Compound; Space group; Method; MLIP-relaxed volume [Å3/atom]; Formation energy ΔE_f with structures relaxed and evaluated by a machine-learned interatomic potential [eV/atom]; Formation energy with respect to competing phases, with relaxations and energies from the same ML interatomic potential [meV per atom]
tetragonal F5KMgNbO; P4mm, No. 99; the learned potential PET-MAD, at its own relaxed structure and not DFT's; 14.97; -3.211; 197
Sr3Zr2O9; Cm; the learned potential PET-MAD, at its own relaxed structure and not DFT's; 13.40; -2.999; 35
trigonal Ba6In2Pt3Rh7; P-3m1, No. 164; the learned potential PET-MAD, at its own relaxed structure and not DFT's; 21.80; -0.434; 92
monoclinic Bi4Na5Se9; C2/m, No. 12; the learned potential PET-OMATPES, at its own relaxed structure and not DFT's; 26.69; -0.861; 19
NaRuB2O6; Pmn21; the learned potential PET-MAD, at its own relaxed structure and not DFT's; 12.21; -1.922; 89
ZrNi2H6; P6/mmm; the learned potential PET-OMATPES, at its own relaxed structure and not DFT's; 6.76; -0.197; 73
orthorhombic CsNp2O7; Pba2, No. 32; the learned potential PET-OMATPES, at its own relaxed structure and not DFT's; 18.37; -2.751; 31
orthorhombic MgO4SrTi; Aem2, No. 39; the learned potential PET-MAD, at its own relaxed structure and not DFT's; 12.11; -3.260; 76
Sr3Ru4O13; I4/mmm; the learned potential PET-MAD, at its own relaxed structure and not DFT's; 12.34; -1.657; 106
cubic CuH6K2Mg; Fm-3m, No. 225; the learned potential PET-MAD, at its own relaxed structure and not DFT's; 11.45; -0.148; 114
rhombohedral Ba3Fe3O12Sr2; R3m, No. 160; the learned potential PET-OMATPES, at its own relaxed structure and not DFT's; 14.04; -2.342; -10
monoclinic LaNi2O6Sb; C2/m, No. 12; the learned potential PET-OMATPES, at its own relaxed structure and not DFT's; 13.39; -1.971; 24